Formula  Symmetry  System  Functional  Remark  Solute–vacancy binding enthalpy at 0 K (positive when the pair is bound) [eV]
IrAl  Pm-3m  Ag migration by the vacancy mechanism, on Ir's site, paired with a vacancy of Ir  RPBE on r2SCAN geometries  not checked against measurements  -0.04
rhodium aluminide  Pm-3m, #221  vacancy-assisted iron migration, on the Rh sublattice, in a pair with one Rh vacancy  DFT (r2SCAN)  not checked against measurements  -0.06
zirconium monocarbide  Fm-3m, #225  vacancy-assisted magnesium migration, on the Zr sublattice, in a pair with one Zr vacancy  RPBE on r2SCAN geometries  not checked against measurements  2.09
TaN  P-62m  Ti migration by the vacancy mechanism, on Ta's site, paired with a vacancy of Ta  DFT (r2SCAN)  not checked against measurements; may not be converged with the cell's size  -0.22
ditantalum carbide  P-3m1, #164  vacancy-assisted cadmium migration, on the Ta sublattice, in a pair with one Ta vacancy  RPBE on r2SCAN geometries  not checked against measurements  1.15
Ni$_{2}$Al$_{3}$ intermetallic  P-3m1, #164  vacancy-assisted rhenium migration, on the Al sublattice, in a pair with one Al vacancy  optB86b-vdW on r2SCAN geometries  not checked against measurements; the host rearranges differently round the pair and the lone vacancy; in the lowest pair an atom of Ni has filled the Al vacancy and left its own site empty  0.39
pentatitanium trisilicide  P6$_{3}$/mcm, #193  vacancy-assisted chromium migration, on the Ti sublattice, in a pair with one Ti vacancy  PBEsol on r2SCAN geometries  not checked against measurements  0.03
titanium disilicide  Cmcm, #63  vacancy-assisted molybdenum migration, on the Ti site, paired with a V_Ti, axes a < c < b  RPBE on r2SCAN geometries  not checked against measurements  0.21
RuAl  Pm-3m  Ca migration by the vacancy mechanism, on Al's site, paired with a vacancy of Al  optB86b-vdW on r2SCAN geometries  not checked against measurements; the vacancy wasn't relaxed in its final electronic state; in the lowest pair an atom of Ru has filled the Al vacancy and left its own site empty  0.65
RuSi  Pm-3m  Ir migration by the vacancy mechanism, on Si's site, paired with a vacancy of Si  PBEsol on r2SCAN geometries  not checked against measurements  0.11
ZrB2  P6/mmm  Na migration by the vacancy mechanism, on Zr's site, paired with a vacancy of Zr  RPBE on r2SCAN geometries  not checked against measurements; may not be converged with the cell's size; a lower, disordered structure isn't counted  -0.44
moly disilicide  I4/mmm, #139  vacancy-assisted iron migration, on the Mo sublattice, in a pair with one Mo vacancy  PBEsol on r2SCAN geometries  not checked against measurements; may not be converged with the cell's size  0.08
tungsten monocarbide  P-6m2, #187  vacancy-assisted potassium migration, on the W sublattice, in a pair with one W vacancy  optB86b-vdW on r2SCAN geometries  not checked against measurements; may not be converged with the cell's size  2.79
molybdenum mononitride  Pnma, #62  vacancy-assisted bismuth migration, substituting for Mo, with an Mo vacancy partner, cell setting b < c < a  DFT (r2SCAN)  not checked against measurements; the perfect host can distort, which makes this less sure; a structure wasn't relaxed in its final electronic state  1.49
HfN  Fm-3m  Ge migration by the vacancy mechanism, on Hf's site, paired with a vacancy of Hf  DFT (r2SCAN)  not checked against measurements  0.10
nickel disilicide  Fm-3m, #225  vacancy-assisted beryllium migration, on the Si sublattice, in a pair with one Si vacancy  optB86b-vdW on r2SCAN geometries  not checked against measurements  -0.17
Nb$_{4}$N$_{3}$ (niobium nitride)  I4/mmm, #139  vacancy-assisted cadmium migration, on the Nb sublattice, in a pair with one Nb vacancy  RPBE on r2SCAN geometries  not checked against measurements  0.34
niobium diboride  P6/mmm, #191  vacancy-assisted beryllium migration, on the Nb sublattice, in a pair with one Nb vacancy  RPBE on r2SCAN geometries  not checked against measurements  0.44
tantalum monocarbide  Fm-3m, #225  vacancy-assisted antimony migration, on the Ta sublattice, in a pair with one Ta vacancy  optB86b-vdW on r2SCAN geometries  not checked against measurements  0.10
Ru2Al3  I4/mmm  In migration by the vacancy mechanism, on Al's site, paired with a vacancy of Al  optB86b-vdW on r2SCAN geometries  not checked against measurements  0.24
ZrSi2  Cmcm  Ir migration by the vacancy mechanism, on Zr's site, paired with a vacancy of Zr, axes c < a < b  RPBE on r2SCAN geometries  not checked against measurements  0.22
tantalum diboride  P6/mmm, #191  vacancy-assisted ruthenium migration, on the Ta sublattice, in a pair with one Ta vacancy  RPBE on r2SCAN geometries  not checked against measurements  -0.03
titanium monosilicide  Pnma, #62  vacancy-assisted hafnium migration, substituting for Ti, with an Ti vacancy partner, cell setting b < c < a  DFT (r2SCAN)  not checked against measurements  0.04
MoP  P-6m2  Mn migration by the vacancy mechanism, on P's site, paired with a vacancy of P  optB86b-vdW on r2SCAN geometries  not checked against measurements  0.02